Computed values

TaWMoRu (F-43m), +3% biaxial strain in the (001) plane / GGA-PBEsol / density 14.59 g/cm³ / mean distance to the nearest neighbour 2.751 Å / shortest distance from Ta to its first shell of neighbours 2.751 Å / longest distance from Ta to its first shell of neighbours 2.751 Å / strain normal to the (001) plane -2.348 %
Zr2CN (R-3m) / GGA-PBEsol / density 7.032 g/cm³ / mean distance to the nearest neighbour 2.289 Å / lattice constant a 3.268 Å / lattice constant c 31.94 Å / mean distance from the Zr site to its 6 nearest neighbours 2.309 Å
Sc3InN4 (P2_1/m) / r²SCAN / density 5.390 g/cm³ / mean distance to the nearest neighbour 2.245 Å / lattice constant a 5.556 Å / lattice constant b 3.226 Å / lattice constant c 10.66 Å / β of the conventional cell 99.67 °
PbSb (P4/mmm) / GGA-PBEsol / density 8.954 g/cm³ / mean distance to the nearest neighbour 3.104 Å / lattice constant a 3.104 Å / lattice constant c 6.333 Å / mean distance from the Pb site to its 6 nearest neighbours 3.125 Å
hcp Li (P6_3/mmc) / GGA-PBE / density 0.573 g/cm³ / mean distance to the nearest neighbour 3.051 Å / lattice constant a 3.056 Å / lattice constant c 4.978 Å / mean distance from the Li site to its 12 nearest neighbours 3.053 Å [experiment: density = 0.544 g/cm³ (hcp, 78 K, X-ray diffraction), a = 3.08 Å (hcp, 78 K, structure assignment uncertain)]
SrLaFeTiO6 (F-43m) / r²SCAN / density 5.882 g/cm³ / mean distance to the nearest neighbour 2.109 Å / lattice constant a 7.837 Å / mean distance from the Sr site to its 12 nearest neighbours 2.771 Å
HfWSi2 (P4/mmm) / GGA-PBE / density 10.88 g/cm³ / mean distance to the nearest neighbour 2.682 Å / lattice constant a 3.143 Å / lattice constant c 6.470 Å / mean distance from the W site to its 12 nearest neighbours 2.787 Å
MoSeTe (P3m1) / rev-vdW-DF2 / density 7.334 g/cm³ / mean distance to the nearest neighbour 2.611 Å / lattice constant a 3.419 Å / lattice constant c 27.07 Å